Q: What does r2SCAN give for the sulfur–oxygen complex (S_Ge–O_i) in diamond-cubic Ge (Fd-3m) (Cs-symmetric defect with net charge +2, using measured cell parameters)?
A: The mean bond length d_O–Ge from the defect O to its 2 nearest Ge atoms (64-atom host supercell, 1×1×1 k-mesh) is 1.769 Å, the mean bond length d_S–Ge from the defect S to its 2 nearest Ge atoms (64-atom host supercell, 1×1×1 k-mesh) is 2.417 Å and the total magnetic moment (spin contribution) is 0 Bohr magnetons.